crystal & case & method & remark & O 1s binding energy (referenced to the vacuum level of the adsorbate-free surface, calibrated to one measured line) [eV] & XPS chemical shift of O 1s from the substrate component [eV] \\
\hline
hydroxylated monoclinic HfO$_{2}$ (-111) facet with 2.3 terminal OH and 2.3 μ-OH groups per nm² & surface O atom (bonded to 2 Hf, and to Ga of the adsorbate; 0.7 Å below the adsorbate-free surface's top heavy atom) beside the adsorbed product of the step O-H* + O-Ga(OH)2* → (O)2Ga(OH)* + H2O (earlier: GaMe3 binds at O-H and loses Me as CH4, then H2O replaces the grafted group's Me with OH, releasing CH4 (twice)), surface coverage 0.76 nm⁻² & HSE06 ΔSCF on r²SCAN+rVV10 geometries & its lab check passed, but had no case like this; the product may have lower forms & 535.20 & 0.00 \\
amorphous SiO$_{2}$ with 4.1 F atoms/nm² & O atom (bonded to H and P; donating an H bond to F) of intact adsorbed BuPO3H2, surface coverage 0.69 nm⁻² & HSE06 ΔSCF on r²SCAN+rVV10 geometries & its lab check passed, but had no case like this; one small patch, and a learned potential made the glass; the surface is metastable, as it has a lower form & 540.45 & 1.65 \\
hydroxyl-terminated wurtzite ZnO(0001) with bridging OH at a surface density of 5.6 nm⁻² & surface O atom (bonded to H and 2 Zn; accepting an H bond from O; 0.2 Å above the adsorbate-free surface's top heavy atom) beside intact adsorbed ClF3, surface coverage 0.92 nm⁻² & PBEsol ΔSCF on r²SCAN+rVV10 geometries & its lab check passed, but had no case like this; the slab has an unscreened polarization field; partly dissociated, with a bond stretched by over 18%; the slab's own field lowers the top's lines by roughly 0.2 eV against the substrate's; at best metastable, as a reacted form is lower; a bond of the surface opens & 534.89 & 1.36 \\